La9Pd5Pt (space group P1, #1) by r2SCAN meta-GGA → mean Pd–neighbor distance (9 nearest neighbors) 3.154 Å
IrNi4PdSi8Zr2 (space group Pm, #6) by DFT (PBEsol) → mean Pd–neighbor distance (9 nearest neighbors) 2.569 Å, mean Ir–neighbor distance (9 nearest neighbors) 2.639 Å